Computed values

compound, case, method, remark, result
amorphous InGaZnO4 of low density (5.24 g/cm³), "O atom (bonded to 2 In and 2 Zn; 3.62 Å from the defect) at an O vacancy (charge +2; the missing O was bonded to 1 In, 1 Ga and 1 Zn; nearest metals In at 2.3 Å, Zn at 2.4 Å, Ga at 2.8 Å, In at 3.1 Å and Ga at 3.4 Å)", r²SCAN, such values missed their lab check; a learned potential made the glass, electric quadrupole coupling constant C_Q of the O-17 nucleus 4.06 MHz; quadrupolar asymmetry parameter η_Q 0.48
chlorine adatom layer on the silicon-terminated (112) surface of the tetragonal polymorph of WSi2, slab area 1.24 × 10⁻¹⁴ cm² per cell, rev-vdW-DF2, "the surface itself rearranges; lies above a mixture of thinner and denser layers in rev-vdW-DF2; may be far too high, as forms that rebuild the surface were set aside", "surface work function at 11.3 adsorbates/nm² 5.64 eV; Δq_Bader per adsorbate (mean, negative for electron gain) at 11.3 nm⁻² -0.68 e"